First-principles data

PBEsol ΔSCF on r2SCAN+rVV10 geometries run on hydroxyl-covered monoclinic HfO2(001) with a bridging OH density of 7.6 × 10¹⁴ cm⁻², surface Hf atom (bonded to 7 O; 1.3 Å below the adsorbate-free surface's top heavy atom) beside reacted XeF2 (split into Xe (with no bond to the surface) and 2 × F (on Hf)), at a coverage of 0.95/nm² (remark: its lab check passed, but had no case like this; other products may be lower; less sure for a transition metal in a compound) finished: core-level Hf 4f7/2 binding-energy shift (relative to the substrate's own line) = 0.32 eV